According to PBEsol, ordered Ga0.125Al0.875N [Cmmm] has a lattice parameter a of 5.754 Å, a unit-cell parameter b of 8.139 Å and a c lattice constant of 5.755 Å.
According to PBE, MnVB4 [Pmmm] has a lattice parameter a of 2.999 Å, a unit-cell parameter b of 3.005 Å and a c lattice constant of 5.159 Å.
According to PBEsol, a N substitutional on Si (N(Si)) in MgLi2Si [P-43m] (on 1 of 8 sublattice sites) has a lattice parameter a of 6.276 Å, an average distance from the dopant site to its 14 nearest neighbors of 3.017 Å and a volume change per atom of -2.002 %.
According to r2SCAN, ZnCd2S3 [C2] has a lattice parameter a of 12.68 Å, a unit-cell parameter b of 5.716 Å, a c lattice constant of 8.088 Å, a crystallographic density Dx of 4.598 g cm⁻³, an average nearest-neighbor distance of 2.422 Å and a β angle of the conventional unit cell of 107.8 degrees.